[HSE06+BSE] tetragonal HfO4Si (space group I4_1/amd), +1.5% shear deformation between [110] and [001]: lowest direct exciton binding energy = 0.989 eV, first bright exciton energy EX = 6.183 eV, n at 589 nm including e–h interaction = 2.025
[r²SCAN] orthorhombic GaN5Sc2Y2 (space group Immm): volume = 12.5 Å3/atom
[MEAM (force field)] beta-CuPd, biaxially strained by -0.5% in the (111) plane: lowest zone-center optical phonon frequency (negative if imaginary) = 172.3 cm-1
[PET-OMat-S (machine-learned potential)] Y2ZnPd3 (space group R-3m): formation energy from the elements = -0.78 eV/atom
[PET-MAD-S 1.6 (machine-learned potential)] tetragonal Ag2Al2La (space group I4/mmm), biaxially strained by +0.75% in the (110) plane (remark: doubtful: it relaxed to a cell whose proportions differ from the given one's by over 8%): strain energy = 0.712 meV atom⁻¹, mean biaxial stress (tension positive) = 0.768 GPa
[PBEsol] AlB2-type B2Zr, +3% shear deformation between [0001] and [1-100]: resistivity ρ at 300 K = 4.9 uOhm cm [experiment: unstrained B2Zr (AlB2 type, P6/mmm): resistivity = 9.2 μΩ cm (293 K)]
[HSE06] rock-salt CdS, uniaxially strained by +1% along [111]: calculated electronic band gap = 0.93 eV [experiment: unstrained CdS (hexagonal): band gap = 2.5 eV (direct, bulk)]
[PBEsol] KInS2 (space group R3m): lowest zone-center optical phonon frequency (negative if imaginary) = 94.01 cm-1, average ε∞ = 5.611, isotropically averaged linear thermal expansion coefficient (TEC) at room temperature = 16.67 ppm/K, CTE perpendicular to c at room temperature = 14.23 ppm/K, linear expansion coefficient α∥c at room temperature = 21.54 ppm/K, Gruneisen gamma at room temperature = 1.447
[PET-OMat-S (machine-learned potential)] tetragonal Al3Rh2Ru (space group P4/mmm): formation energy from the elements = -0.97 eV/atom
[HSE06] orthorhombic Al3Bi2GaN2 (space group Cmm2), lattice fixed to that of GaAl3N2Sb2 (remark: without LO-TO splitting): highest optical phonon frequency at Γ = 787 cm-1
[rev-vdW-DF2] monoclinic SSeSi (space group C2/m): calculated smallest direct gap = 2.333 eV
[r²SCAN] tetragonal CaPtSn (space group P4/nmm) (remark: without LO-TO splitting): highest optical phonon frequency at Γ = 199 cm-1
[TM] orthorhombic AgCo2Zr2 (space group Immm), biaxially strained by -1.5% in the (001) plane: electronic DOS in a window of about ±0.2 eV centered on the Fermi energy = 0.727 states/eV per atom, spin polarization near EF = 9.89 %, largest atomic spin magnetic moment = 0.568 Bohr magnetons
[PBEsol] rhombohedral AsCTi2 (space group R3m): volume = 12.9 Å3/atom
[MACE-MPA-0 (machine-learned potential)] trigonal BGaInP3 (space group P3m1), biaxially strained by +1% in the (0001) plane: strain energy = 1.468 meV atom⁻¹, mean biaxial stress (tension positive) = 1.214 GPa
[HISS] trigonal C4NbSiTi2 (space group P3m1): calculated electronic band gap = 0.00 eV
[GFN1-xTB (tight binding)] orthorhombic B3NP2 (space group Imm2): effective mass of electrons = 1.14 m_0
[r²SCAN] trigonal CdS4Se2Zn5 (space group P3m1), lattice fixed to that of MgZn5S4Se2: static dielectric constant κ = 8.9
[PBEsol] trigonal Ba3O9TiZr2 (space group P-3m1): incompressibility = 168 GPa
[PBEsol] tetragonal AgY4Zn (space group P4/mmm): volume = 25.5 Å3/atom
[HSE06] cubic GaSiTa6 (space group Pm-3) (remark: without LO-TO splitting): highest optical phonon frequency at Γ = 235 cm-1
[PET-OMat-S (machine-learned potential)] tetragonal Cu2HfSc3 (space group P4/mmm): volume = 19.1 Å3/atom
[HSE12s] tetragonal CoIrW2 (space group I4/mmm) (remark: without LO-TO splitting): highest optical phonon frequency at Γ = 258 cm-1
[r2SCAN+D3(BJ)] monoclinic AuBaP3Si2 (space group P2_1/m) (remark: doubtful: it includes the strain energy of another functional's geometry): formation energy from the elements = -0.55 eV/atom